GGA-PBEsol predicts that ordered Cs2AuAs0.5P0.5 in Amm2 has a B_0 of 19 GPa.